Relaxed structures from a DFT study of P on As's site at the As core of the 90° Shockley partial in GaAs (F-43m)

They can include metastable forms and reference structures, such as a clean host or a free molecule. Learned potentials proposed many of the starting structures, and made any amorphous part.

The defect in the dipole's cell (As287Ga288P, charge -2), relaxed in r2SCAN:
576
Lattice="19.6274 -19.6999 0.0151 21.968 19.6999 -0.0305 0 0 16.0337" pbc="T T T"
As 20.442 -16.825 0.038
Ga 22.729 -15.995 0.028
As 15.681 -13.533 0.025
As 22.629 -13.537 0.017
Ga 18 -12.712 0.023
Ga 24.91 -12.675 0.004
As 10.98 -10.253 0.029
As 17.968 -10.25 0.016
Ga 13.312 -9.418 0.006
Ga 20.288 -9.434 0.009
As 20.322 -6.975 0.006
Ga 22.64 -6.151 -0.002
Ga 29.519 -6.18 0
Ga 8.595 -6.117 0.025
Ga 15.699 -6.139 0.005
As 36.228 -3.784 -0.007
As 8.504 -3.66 0.027
As 15.827 -3.682 -0.003
Ga 3.816 -2.871 0.035
Ga 18.185 -2.866 0
As 18.529 -0.421 -0.001
As 38.238 -0.435 0.001
As 35.455 2.82 0.02
As 21.143 2.874 -0.008
Ga 30.609 3.603 0.049
Ga 23.478 3.706 -0.014
Ga 37.762 3.705 0.011
Ga 16.644 3.757 -0.005
As 30.607 6.095 0.017
As 16.711 6.193 -0.003
As 23.585 6.162 -0.006
Ga 19.005 7 -0.005
Ga 25.918 6.97 -0.003
Ga 32.942 6.954 0.004
As 19.021 9.446 0.001
As 25.949 9.433 0
Ga 14.431 10.215 0.01
Ga 21.322 10.265 -0.002
Ga 28.276 10.256 0.008
As 14.405 12.649 0.042
As 21.282 12.716 0.003
As 28.247 12.722 0
Ga 16.689 13.479 -0.008
Ga 23.585 13.539 0.001
As 23.481 15.993 0.004
Ga 18.852 16.8 0
As 3.485 -0.418 0.113
Ga 1.156 0.418 0.077
Ga 7.912 0.397 0.068
Ga 31.898 -2.949 0.169
Ga 13.888 0.621 0.271
P 32.481 -0.64 0.634
Ga 11.646 0.611 1.307
As 34.634 -0.606 1.752
As 12.24 -3.567 1.858
As 28.785 -0.472 1.888
Ga 24.329 0.422 1.926
As 10.973 2.932 1.898
Ga 8.705 7.013 1.944
As 16.985 -16.82 2.04
Ga 19.286 -15.989 2.039
As 19.17 -13.535 2.026
As 26.048 -13.506 1.993
Ga 14.469 -12.75 2.028
Ga 21.475 -12.716 2.018
As 14.464 -10.264 2.018
As 21.439 -10.26 2.011
As 28.306 -10.257 1.984
Ga 30.615 -9.504 1.991
Ga 9.818 -9.391 2.036
Ga 16.798 -9.435 2.021
Ga 23.741 -9.432 2.006
As 30.602 -7.08 1.991
As 16.837 -6.965 2.023
As 23.768 -6.98 2
As 9.828 -6.898 2.024
Ga 19.173 -6.152 2.012
Ga 26.075 -6.169 1.989
Ga 12.177 -6.05 1.95
As 5.03 -3.675 2.045
As 19.301 -3.691 2.014
As 26.167 -3.715 1.979
Ga 35.091 -3.019 2.004
Ga 21.639 -2.857 1.993
Ga 28.475 -2.925 1.978
Ga 14.682 -2.807 1.982
As 21.969 -0.409 1.981
Ga 17.499 0.415 2.03
Ga 39.271 0.424 2.021
As 4.244 2.87 2.017
As 17.718 2.874 2.001
As 24.641 2.87 1.978
Ga 34.152 3.56 2.008
Ga 20.022 3.704 2.001
Ga 27.022 3.656 1.983
Ga 6.495 3.753 1.97
Ga 13.215 3.823 1.967
As 27.093 6.131 1.993
As 34.101 6.068 2.002
As 13.273 6.24 1.996
As 20.128 6.16 2.001
Ga 29.443 6.937 2.027
Ga 15.577 6.992 2.003
Ga 22.44 6.986 2.001
As 15.58 9.425 2.013
As 22.473 9.444 2.005
As 29.464 9.428 2.011
Ga 17.868 10.253 2.008
Ga 24.79 10.267 2.005
As 17.825 12.699 2.014
As 24.763 12.728 2.008
Ga 20.112 13.527 2.007
Ga 27.081 13.564 2.011
As 20.001 15.978 2.008
Ga 22.281 16.815 2.003
As 21.965 19.272 2.017
Ga 32.888 -6.3 2.082
Ga 7.349 -2.795 2.077
As 15.211 -0.397 2.061
Ga 4.668 0.422 2.096
As 31.715 2.74 2.09
As 32.848 -3.877 2.179
As 7.048 -0.34 2.22
Ga 31.086 0.324 2.267
As 11.757 -0.36 3.637
Ga 11.192 -2.749 3.919
Ga 27.685 0.375 3.894
Ga 9.862 3.801 3.928
As 9.849 6.232 3.94
As 20.439 -16.828 4.042
Ga 22.73 -15.999 4.037
As 15.671 -13.55 4.03
As 22.617 -13.548 4.023
Ga 17.993 -12.725 4.027
Ga 24.908 -12.724 4.012
As 10.981 -10.266 4.032
As 17.967 -10.263 4.02
As 24.863 -10.278 4.007
Ga 27.158 -9.477 3.993
Ga 13.303 -9.391 4.014
Ga 20.286 -9.444 4.014
As 20.323 -6.985 4.009
As 27.154 -7.046 3.995
As 13.322 -6.9 3.99
Ga 29.463 -6.327 3.995
Ga 22.637 -6.154 4.001
Ga 15.678 -6.109 4.025
Ga 8.675 -6.005 4.037
As 29.456 -3.916 3.971
As 22.755 -3.699 3.992
As 36.203 -3.74 4.05
As 15.776 -3.642 4.032
As 8.703 -3.497 4.042
Ga 3.783 -2.88 4.035
Ga 25.072 -2.875 3.98
Ga 18.158 -2.847 4.016
As 3.443 -0.425 4.039
As 25.363 -0.424 3.958
As 38.061 -0.431 3.955
Ga 1.118 0.413 4.032
Ga 14.055 0.399 4.048
Ga 20.871 0.421 4.018
Ga 35.661 0.396 3.975
As 28.157 2.813 4.007
As 35.406 2.849 4.008
As 14.288 2.873 3.956
As 21.158 2.873 3.999
As 7.579 2.996 3.998
Ga 16.583 3.69 3.999
Ga 23.495 3.698 3.99
Ga 37.743 3.687 4.001
As 16.682 6.145 4.007
As 23.601 6.161 3.998
Ga 32.942 6.936 4.014
Ga 12.139 7.02 3.997
Ga 18.981 6.972 4.005
Ga 25.935 6.979 3.997
As 12.129 9.444 3.999
As 19.006 9.426 4.011
As 25.973 9.451 4.003
Ga 14.437 10.205 4.024
Ga 21.307 10.255 4.009
Ga 28.306 10.293 4.012
As 21.266 12.709 4.012
As 28.309 12.779 4.008
Ga 16.672 13.51 4.021
Ga 23.569 13.531 4.008
As 23.454 15.985 4.008
Ga 18.83 16.819 4.003
As 18.52 -0.403 4.074
Ga 30.58 3.592 4.089
As 30.599 6.085 4.05
As 14.412 12.628 4.056
Ga 31.679 -3.046 4.175
Ga 8.081 0.608 4.303
As 31.172 -0.644 4.56
Ga 10.317 0.602 5.337
As 28.893 -0.634 5.752
As 10.947 2.926 5.91
As 16.949 -16.829 6.044
Ga 19.261 -16.006 6.041
As 19.155 -13.547 6.035
As 26.043 -13.508 6.029
Ga 14.502 -12.712 6.035
Ga 21.462 -12.729 6.028
As 21.425 -10.272 6.022
As 28.304 -10.266 5.996
As 14.482 -10.24 6.015
Ga 30.606 -9.483 6.018
Ga 9.82 -9.401 6.038
Ga 16.812 -9.428 6.023
Ga 23.726 -9.447 6.009
As 30.592 -7.062 6.022
As 16.851 -6.966 6.014
As 23.747 -6.998 6.008
As 9.829 -6.907 6.037
Ga 19.184 -6.153 6.013
Ga 26.052 -6.204 6
Ga 12.174 -6.054 6.015
As 26.115 -3.757 5.991
As 5.003 -3.704 6.027
As 19.314 -3.697 6.006
As 12.229 -3.565 6.011
Ga 28.417 -3.029 5.958
Ga 21.651 -2.865 6.002
Ga 35.033 -2.901 6.046
Ga 7.307 -2.814 6.024
As 21.989 -0.418 6.009
As 34.715 -0.45 6.024
Ga 24.315 0.427 5.986
Ga 39.206 0.408 5.995
As 4.235 2.873 6.028
As 17.697 2.869 6.009
As 24.629 2.875 6
Ga 13.236 3.72 5.97
Ga 20.017 3.69 6.001
Ga 26.994 3.682 5.992
Ga 6.499 3.752 6.026
As 27.085 6.148 6.008
As 34.151 6.142 6.02
As 13.259 6.168 5.987
As 20.124 6.15 6.006
Ga 8.708 6.999 5.961
Ga 15.556 6.971 6.012
Ga 22.439 6.975 6.002
Ga 29.433 6.955 6.039
As 15.57 9.412 6.03
As 22.47 9.433 6.008
As 29.461 9.438 6.022
Ga 17.859 10.249 6.014
Ga 24.787 10.253 6.007
As 17.818 12.697 6.023
As 24.752 12.712 6.007
Ga 20.102 13.54 6.012
Ga 27.068 13.541 6.005
As 19.99 15.995 6.013
Ga 22.274 16.826 6.009
As 21.954 19.284 5.999
Ga 32.887 -6.282 6.068
As 32.833 -3.866 6.127
Ga 14.639 -2.779 6.059
As 6.757 -0.404 6.103
Ga 4.476 0.409 6.07
Ga 17.324 0.423 6.07
As 31.888 2.834 6.101
Ga 34.225 3.671 6.052
As 14.93 -0.328 6.199
Ga 32.389 0.423 6.343
As 10.203 -0.388 7.643
Ga 10.815 -2.776 7.919
As 25.495 -0.427 7.936
Ga 27.901 0.389 7.87
Ga 9.875 3.773 7.929
As 20.427 -16.831 8.046
Ga 22.716 -16.005 8.04
As 15.674 -13.542 8.044
As 22.617 -13.548 8.032
Ga 17.992 -12.718 8.042
Ga 24.897 -12.691 8.02
As 10.982 -10.262 8.048
As 17.965 -10.255 8.033
As 24.863 -10.252 8.016
Ga 27.164 -9.459 8
Ga 13.313 -9.421 8.025
Ga 20.284 -9.438 8.027
As 20.319 -6.978 8.024
As 27.166 -7.024 8.007
As 13.353 -6.945 7.997
Ga 22.636 -6.154 8.016
Ga 29.464 -6.248 8.021
Ga 8.596 -6.119 8.042
Ga 15.701 -6.14 8.021
As 29.479 -3.824 7.998
As 8.505 -3.662 8.043
As 15.83 -3.683 8.014
As 22.758 -3.695 8.011
As 36.183 -3.735 8.045
Ga 3.809 -2.869 8.043
Ga 18.19 -2.867 8.016
Ga 25.081 -2.867 8
As 18.535 -0.423 8.014
As 38.159 -0.429 8.027
Ga 20.858 0.421 7.995
As 28.192 2.839 7.973
As 35.429 2.809 8.041
As 7.633 2.878 8.006
As 21.146 2.871 8.008
As 14.363 3.004 8.007
Ga 23.483 3.701 8.003
Ga 37.732 3.692 8.031
Ga 16.644 3.759 8.014
As 30.606 6.092 8.042
As 9.842 6.206 7.961
As 16.711 6.194 8.018
As 23.588 6.158 8.01
Ga 32.946 6.941 8.033
Ga 12.14 6.988 7.989
Ga 19.004 7.002 8.01
Ga 25.922 6.967 8.014
As 12.132 9.417 7.996
As 19.019 9.448 8.016
As 25.95 9.431 8.016
Ga 14.426 10.227 8.034
Ga 21.319 10.269 8.011
Ga 28.278 10.251 8.029
As 21.276 12.722 8.012
As 28.249 12.718 8.018
Ga 16.66 13.522 8.022
Ga 23.579 13.543 8.011
As 23.473 15.997 8.008
Ga 18.818 16.817 8.019
Ga 31.742 -3.004 8.128
As 3.456 -0.418 8.108
Ga 35.8 0.332 8.099
Ga 1.113 0.409 8.056
Ga 7.913 0.396 8.082
Ga 30.6 3.6 8.081
As 14.39 12.661 8.07
Ga 13.888 0.623 8.287
As 32.198 -0.684 8.437
Ga 11.646 0.612 9.324
As 12.24 -3.569 9.874
Ga 24.325 0.418 9.946
As 10.973 2.934 9.915
As 19.167 -13.539 10.042
As 26.047 -13.508 10.008
Ga 21.471 -12.721 10.035
As 14.465 -10.267 10.036
As 21.434 -10.265 10.029
As 28.307 -10.257 10
Ga 30.618 -9.495 10.011
Ga 16.798 -9.436 10.039
Ga 23.735 -9.438 10.024
As 30.608 -7.073 10.01
As 16.837 -6.966 10.04
As 23.759 -6.987 10.021
As 9.829 -6.901 10.041
Ga 19.174 -6.153 10.03
Ga 26.064 -6.179 10.011
Ga 12.177 -6.052 9.967
As 19.302 -3.692 10.032
As 26.151 -3.727 10.008
Ga 21.641 -2.858 10.014
Ga 28.457 -2.937 10.003
Ga 14.683 -2.808 9.997
As 28.752 -0.484 9.958
As 21.965 -0.411 10.001
Ga 17.5 0.414 10.043
Ga 39.286 0.413 10.023
As 4.239 2.869 10.028
As 17.719 2.872 10.017
As 24.642 2.867 9.998
Ga 20.023 3.702 10.015
Ga 27.023 3.656 10.003
Ga 6.492 3.752 9.985
Ga 13.215 3.825 9.985
As 27.094 6.13 10.013
As 34.106 6.053 10.032
As 13.272 6.243 10.014
As 20.129 6.159 10.014
Ga 8.705 7.014 9.962
Ga 15.575 6.998 10.022
Ga 22.44 6.987 10.014
As 15.578 9.433 10.034
As 22.472 9.446 10.017
As 29.466 9.421 10.034
Ga 17.866 10.26 10.02
Ga 24.789 10.269 10.018
As 17.822 12.705 10.02
As 24.76 12.731 10.019
Ga 20.109 13.534 10.018
Ga 27.079 13.566 10.024
As 20 15.981 10.012
Ga 22.279 16.814 10.01
As 21.977 19.271 10.018
As 16.974 -16.827 10.055
Ga 19.273 -15.996 10.051
Ga 14.467 -12.754 10.051
Ga 9.819 -9.396 10.054
Ga 32.882 -6.227 10.103
As 5.026 -3.673 10.054
Ga 7.345 -2.794 10.09
Ga 35.086 -2.833 10.057
As 15.21 -0.398 10.076
As 34.628 -0.448 10.078
Ga 4.653 0.42 10.096
As 31.728 2.729 10.114
Ga 34.178 3.535 10.059
Ga 29.447 6.928 10.055
As 32.849 -3.803 10.155
As 7.038 -0.339 10.228
Ga 31.062 0.324 10.299
As 11.757 -0.36 11.653
Ga 11.191 -2.75 11.934
Ga 27.639 0.389 11.915
Ga 35.933 0.381 11.92
Ga 9.86 3.804 11.945
As 15.688 -13.538 12.049
As 22.619 -13.547 12.039
Ga 18.003 -12.715 12.045
Ga 24.909 -12.723 12.028
As 17.973 -10.256 12.038
As 24.866 -10.276 12.024
Ga 27.161 -9.474 12.009
Ga 13.302 -9.392 12.031
Ga 20.289 -9.439 12.033
As 20.324 -6.983 12.029
As 27.159 -7.043 12.014
As 13.321 -6.9 12.007
Ga 29.468 -6.319 12.009
Ga 22.636 -6.154 12.023
Ga 15.677 -6.11 12.042
As 29.469 -3.91 11.992
As 22.753 -3.7 12.018
As 36.235 -3.74 12.028
As 15.774 -3.642 12.049
Ga 3.784 -2.88 12.048
Ga 25.069 -2.88 12.009
Ga 18.156 -2.848 12.033
As 25.335 -0.428 11.991
Ga 1.133 0.416 12.038
Ga 20.862 0.422 12.034
As 28.157 2.814 12.029
As 14.288 2.872 11.972
As 21.156 2.874 12.015
As 7.577 2.998 12.014
Ga 16.583 3.689 12.014
Ga 23.492 3.701 12.005
Ga 37.754 3.701 12.027
As 16.683 6.144 12.021
As 9.85 6.236 11.958
As 23.599 6.164 12.013
Ga 32.945 6.932 12.032
Ga 12.14 7.026 12.016
Ga 18.982 6.971 12.017
Ga 25.932 6.983 12.012
As 19.008 9.423 12.019
As 12.132 9.451 12.018
As 25.971 9.455 12.018
Ga 14.436 10.229 12.041
Ga 21.308 10.255 12.021
Ga 28.304 10.296 12.027
As 21.269 12.709 12.021
As 28.307 12.782 12.022
Ga 16.685 13.52 12.03
Ga 23.57 13.532 12.021
As 23.456 15.986 12.018
Ga 18.867 16.818 12.027
As 20.438 -16.828 12.055
Ga 22.728 -16 12.051
As 10.981 -10.268 12.052
Ga 8.673 -6.004 12.051
As 8.7 -3.495 12.056
As 3.453 -0.424 12.051
As 18.515 -0.404 12.09
As 38.264 -0.428 12.06
Ga 14.055 0.398 12.063
As 35.455 2.831 12.056
Ga 30.599 3.559 12.118
As 30.607 6.065 12.08
As 14.415 12.659 12.066
Ga 31.693 -3.029 12.178
Ga 8.074 0.608 12.314
As 31.216 -0.629 12.679
Ga 10.313 0.601 13.349
As 28.897 -0.61 13.749
As 34.871 -0.457 13.948
As 10.944 2.925 13.926
As 26.047 -13.503 14.046
Ga 14.506 -12.709 14.048
Ga 21.473 -12.721 14.046
As 21.434 -10.264 14.039
As 28.313 -10.254 14.014
As 14.483 -10.237 14.033
Ga 30.614 -9.468 14.037
Ga 16.813 -9.425 14.04
Ga 23.736 -9.439 14.027
As 16.85 -6.965 14.032
As 23.758 -6.99 14.027
As 30.61 -7.04 14.037
Ga 19.182 -6.152 14.032
Ga 26.065 -6.193 14.019
Ga 12.173 -6.053 14.03
As 5.001 -3.702 14.044
As 19.309 -3.696 14.025
As 26.14 -3.749 14.015
As 12.227 -3.565 14.027
Ga 28.445 -3.004 13.974
Ga 21.645 -2.864 14.022
Ga 35.103 -2.917 14.026
Ga 7.306 -2.813 14.041
As 21.971 -0.416 14.029
Ga 24.288 0.436 14.005
Ga 39.356 0.426 14.044
As 4.235 2.876 14.045
As 17.697 2.868 14.025
As 24.624 2.881 14.016
Ga 13.235 3.718 13.986
Ga 20.015 3.691 14.016
Ga 26.989 3.691 14.004
Ga 6.499 3.756 14.043
As 34.155 6.144 14.04
As 13.26 6.166 14.003
As 20.123 6.152 14.022
As 27.082 6.155 14.023
Ga 8.712 7.007 13.979
Ga 15.556 6.971 14.024
Ga 22.437 6.977 14.017
As 15.573 9.413 14.038
As 22.469 9.435 14.023
As 29.459 9.441 14.037
Ga 17.867 10.237 14.024
Ga 24.785 10.255 14.023
As 17.836 12.681 14.023
As 24.751 12.714 14.024
Ga 20.119 13.528 14.032
Ga 27.066 13.544 14.021
As 20.018 15.979 14.032
Ga 22.299 16.821 14.034
As 16.977 -16.824 14.068
Ga 19.278 -15.995 14.063
As 19.168 -13.538 14.053
Ga 9.818 -9.397 14.052
As 9.827 -6.903 14.053
Ga 32.904 -6.252 14.088
As 32.877 -3.82 14.142
Ga 14.637 -2.779 14.075
As 6.756 -0.402 14.121
Ga 4.476 0.411 14.09
Ga 17.322 0.423 14.087
As 31.932 2.779 14.147
Ga 34.256 3.674 14.056
Ga 29.432 6.957 14.05
As 22.055 19.285 14.052
As 14.929 -0.329 14.215
Ga 32.61 0.376 14.433
As 10.202 -0.387 15.659
Ga 10.814 -2.775 15.936
As 25.486 -0.419 15.94
Ga 27.886 0.404 15.862
Ga 35.925 0.372 15.946
Ga 9.875 3.772 15.945
As 24.883 -10.231 16.033
Ga 27.188 -9.427 16.017
As 27.211 -6.979 16.023
As 13.352 -6.943 16.014
As 22.761 -3.692 16.026
As 29.585 -3.723 16.016
Ga 25.083 -2.861 16.009
Ga 20.85 0.425 16.016
As 28.193 2.847 15.981
As 7.632 2.878 16.024
As 14.362 3.002 16.023
As 9.843 6.206 15.978
Ga 12.141 6.985 16.004
As 12.135 9.415 16.01
